Calculated properties

DFT-LDA gives boron on a lattice site in BC8 C (1 out of 32) (remark: doubtful: it includes the strain energy of another functional's geometry) a substitution energy of 1.45 eV.